| crystal | symmetry | method | a [Å] | lattice parameter c [Å] |
|---|---|---|---|---|
| Gd4Fe3B6 | #166 | PBE+U | 5.361 | 22.08 |